Computed values

Compound & Space group & Case & Functional & Volume [Å³/atom] \\
\hline
Ca1 La2 Zn6 & P6/mmm & uniaxial strain ε = +1.5% along [0001] & DFT-PBEsol & 21.6 \\
F6 K1 Sb1 & Fm-3m & uniaxial strain ε = +0.5% along [001] & DFT-r2SCAN & 23.0 \\
C1 Mo2 N3 Nb2 & P3m1 & uniaxial strain ε = -2.4% along [0001] & DFT-r2SCAN & 10.5 \\
Cd3Hg5O8 & P1 & at 6 GPa & PET-OMat-S+D3(BJ) (machine-learned potential) & 14.0 \\